crystal; space group; theory; elastic constant C44 [GPa]; Poisson's ratio (Hill average); longitudinal speed of sound in a polycrystal [km/s]; transverse speed of sound in a polycrystal [km/s]; elastic Debye temperature [K]
Ta2VSiC4; P3m1; PET-OMAD-S (machine-learned potential); 55.01; 0.338; 6.174; 3.053; 440.7